{"compound": "WPd12Sn3", "space_group": "#123", "system": "neutral W on the Pd site (WPd) (site 1 of 5), 32-site supercell, all Δμ = 0 relative to the elemental phases", "method": "DFT (r2SCAN)", "formation energy [eV]": 0.7}